According to HSE06 with 35% exact exchange, FeIn<sub>2</sub>GaTe<sub>4</sub> (space group C2) (share: 35) has a band gap calculated using HSE06 with 35% Hartree–Fock exchange of 0.61 eV.